* VLiOS (space group P3m1, No. 156): DFT-PBE avg. Fermi velocity vF 2.455 10⁵ m/s
* L12 Pd3Au (space group Pm-3m), +1% biaxial strain in the (110) plane: DFT-PBEsol (remark: doubtful) avg. Fermi velocity vF 2.540 10⁵ m/s
* FeCo2 (space group P-3m1): DFT-PBEsol avg. Fermi velocity vF 2.898 10⁵ m/s, spin polarization near the Fermi level -48.68 %, maximum site-projected spin moment 2.301 μB, intraband plasma frequency ωp (isotropic average) 6.018 eV, in-plane Drude plasma frequency 6.130 eV, unscreened plasma frequency along c 5.788 eV
* S (space group Pm-3m): vdW-DF-cx (remark: doubtful) avg. Fermi velocity vF 14.68 10⁵ m/s
* YCl (space group R-3m, No. 166): r2SCAN+rVV10 avg. Fermi velocity vF 0.973 10⁵ m/s
* L12 Ni₃Ge (space group Pm-3m, No. 221): PBE+rVV10L avg. Fermi velocity vF 1.641 10⁵ m/s
* CoTa (space group Pm-3m, No. 221): DFT-PBEsol (remark: not the ground state) avg. Fermi velocity vF 2.585 10⁵ m/s, maximum site-projected spin moment 1.149 μB
* MoZrN₂ (space group P-3m1, No. 164), biaxially strained by +2% in the (11-20) plane: optB86b-vdW (remark: doubtful) avg. Fermi velocity vF 3.243 10⁵ m/s